Ca2PtSi2 (P4/mbm) was studied in r2SCAN, where its N(EF) equals 0.35 per eV per atom.
Sc3InSe (P21/m) was studied in r2SCAN, where its V/N equals 22 Å3/atom.
Within r2SCAN, Ti7Al (Fm-3m) is found to have a minimum Ti–Al interatomic distance of 2.89 Å and a dNN(Ti–Ti) of 2.89 Å.
Within r2SCAN, SrCa2AuN (P4/mmm) is found to have an absorption cross section per unit volume of a small sphere in water from 400 to 700 nm of 19 μm²/μm³ and an absorption cross section per unit volume of a small sphere in water from 700 to 1350 nm of 25 μm²/μm³.
Within r2SCAN, CuAu8Si2 (Immm) is found to have a plasma frequency ωp of 5.71 eV, a √⟨v_F²⟩ of 8.59 ×10⁵ m/s, a product of electrical resistivity ρ and carrier mean free path λ of 13.5 ×10⁻¹⁶ Ω m², a lowest plasma frequency ωp of 5.01 eV, a ħω_p (max) of 6.16 eV and a ρλ product along the best axis of 11.9 ×10⁻¹⁶ Ω m².
InGa2I3 (I4/mmm) was studied in HSE06, where its calculated band-gap energy equals 1.4 eV.
NiPt2Ag (R-3m) was studied in r2SCAN, where its total DOS at the Fermi energy calculated with SOC equals 0.70 per eV per atom.
Within r²SCAN shifted to the HSE06 gap, AcGeIrO6 (P-31c) is found to have an ordinary-ray index of refraction at a wavelength of 589 nm of 1.67 and a n (E ∥ c, λ = 589 nm) of 2.51.
Within r2SCAN, Y4SiS3 (Pm-3m) is found to have a N(EF) of 0.30 per eV per atom.
VP2O7 (P-1) was studied in r²SCAN+U shifted to the HSE06 gap, where its n∞ equals 1.81, its electronic dielectric constant equals 3.28, its index of refraction at 589 nm equals 1.87, its static electronic birefringence equals 0.199, its 589 nm birefringence equals 0.244 and its νd equals 17.
La5AgSe8 (I-4) was studied in HSE06, where its calculated direct gap Eg^dir equals 2.33 eV and its calculated band gap including spin-orbit coupling equals 2.13 eV.
RbNiUTe3 (P2_1/m) was studied in r²SCAN+rVV10, where its ΔEf equals -0.8 eV per atom.